DFT results

## TlK2PO4 (space group Imm2)
SCAN results
formation energy: -2.19 eV/atom